DFT results

compound & space group & system & theory & magnetic moment per atom [μB per atom] \\
\hline
HfVSe$_2$Te$_2$ & - & sheet, at the lattice parameters of HfTaSe$_2$Te$_2$ & GGA-PBE & 0.23 \\
CoFe$_2$ & Cmmm, orthorhombic & at the lattice parameters of CoAl$_2$ & PW91 & 2.38 \\